First-principles data

At the r2SCAN+rVV10 level, Li2Pb3USe6 (C2/m) shows a formation energy from the elements of -1.1 eV per atom.